DFT results

## Nb₄Ir₅Zn (space group #123)
r²SCAN results
unscreened Drude plasma energy: 6.72 eV
smallest eigenvalue of the unscreened plasma frequency tensor: 5.49 eV
position of the lowest plasmon resonance: 13.33 eV
solar absorptance at zero transmittance: 37 %
fraction of daylight transmitted by a 10-nm-thick film: 14 %
hyperbolic spectral bandwidth Δ(ħω): 0.00 eV

## Nb₂PTe₂ (space group #166)
r²SCAN+rVV10 results
abs. cross section per particle volume (small sphere in water, 400–700 nm): 11 μm²/μm³
abs. cross section per particle volume (small sphere in water, 700–1350 nm): 5.5 μm²/μm³

## Sr₂BiZrO₆ (space group #14)
r²SCAN results
imaginary part of the dielectric constant due to interband transitions at 3 eV: 0.92
imaginary part of the dielectric constant due to interband transitions at 5 eV: 1.5

## MgVF5 (space group C2/c)
r²SCAN+U results
remark: elastically unstable
second-order elastic constant C46: 32.8 GPa

## Ni(SO4)2 (space group C2/m)
r²SCAN+U+rVV10 shifted to the HSE06 gap results
lowest photon energy with direct absorption coefficient α_dir ≥ 10 μm⁻¹: 1.93 eV
ideal PCE at 0.5 μm absorber thickness (direct transitions only): 22.7 %

## Ag₃HgBr₂F₆ (space group #12)
HSE06 results
calculated bandgap energy: 1.43 eV

## Sr3Mn2Cu2Sb4 (space group P-3m1)
r²SCAN+rVV10 results
occupation n_3d per Mn atom: 5.4
mean energy of the filled manganese 3d states measured from the valence band edge: -3.99 eV
occupation n_3d per Cu atom: 9.8
mean energy of the filled copper 3d states measured from the valence band edge: -3.28 eV
occupation n_5s per Sb atom: 1.7
mean energy of the filled antimony 5s states measured from the valence band edge: -9.93 eV

## CoGaAlO4 (space group P4122)
r²SCAN+U results
nearest-neighbour Al–O distance: 1.92 Å
nearest-neighbour Co–O distance: 1.97 Å
nearest-neighbour Ga–O distance: 1.99 Å

## Ag6AlSb (space group P4/mmm)
r²SCAN results
aluminum electric field gradient (Vzz): -0.45 ×10²¹ V/m²
EFG asymmetry (Al): 0.00
absolute value of the nuclear quadrupole coupling constant of aluminum: 1.61 MHz
position of the highest-frequency peak in the aluminum NQR spectrum: 0.483 MHz
antimony electric field gradient (Vzz): 4.08 ×10²¹ V/m²
EFG asymmetry (Sb): 0.00

## Mg3Au8 (space group C2/m)
r²SCAN results
Au 5d partial density of states at the Fermi level per eV per Au atom: 0.060

## Ca₂AgCuF₈ (space group #2)
r²SCAN+U results
copper electric field gradient (Vzz): -17.1 ×10²¹ V/m²
EFG asymmetry (Cu): 0.15
absolute value of the nuclear quadrupole coupling constant of copper: 90.8 MHz
position of the highest-frequency peak in the copper NQR spectrum: 45.6 MHz

## Ca₂Cr₂O₇ (space group #12)
HSE06 results
calculated lowest direct bandgap: 2.19 eV

## CaPdAl (space group Pbcm)
r²SCAN results
rigidity modulus: 30.5 GPa
tensile modulus: 79.6 GPa
Poisson ratio (ν): 0.30
density ρ: 4.61 g/cm3
bulk modulus: 66.5 GPa
elastic anisotropy index Aᵁ: 1.2

## Y₂Zn₃Ge (space group #25)
r²SCAN results
avg. Bader vol. (Y): 16.6 Å3
avg. Bader vol. (Zn): 21.0 Å3
avg. Bader vol. (Ge): 25.5 Å3

## La₃Al₂RhO₉ (space group #164)
r²SCAN results
second-order elastic constant C11: 332 GPa
second-order elastic constant C12: 149 GPa
second-order elastic constant C13: 138 GPa
second-order elastic constant C33: 343 GPa
second-order elastic constant C44: 119 GPa
second-order elastic constant C14: -4.9 GPa

## Cs₃CuCl₅ (space group #72)
r²SCAN+rVV10 results
pressure coefficient of the band gap dE_g/dP: -100 meV/GPa
calculated dE_g/d ln V: 1.51 eV
calculated V(∂Eg^dir/∂V): 1.38 eV
volume scaling exponent of the magnetic moment: 0.03
bulk modulus: 15.1 GPa